{"compound": "H interstitial near the amorphous Al₂O₃/monolayer MoS₂ interface", "system": "site 0.3 Å deep in the MoS₂ monolayer from interface 2, bound to 1 O (charge +1) or to 1 S (charge -1)", "method": "r2SCAN+rVV10", "remark": "one site in one model; a metastable level in HSE06; the same calculation in HSE06 missed its lab check", "(0/-1) charge transition level above the VBM of monolayer MoS₂ [eV]": 1.63}
{"compound": "Mo vacancy near the interface of amorphous HfO₂ on monolayer MoS₂", "system": "z = 3.0 Å into the ML MoS₂ from interface 1, site with 6 S nearest neighbours", "method": "TASK", "remark": "one site in one model; a metastable level in HSE06; the carrier is trapped on other atoms nearby; not converged with the cell's size; the same calculation in HSE06 missed its lab check", "(-1/-2) charge transition level above the VBM of monolayer MoS₂ [eV]": 1.44}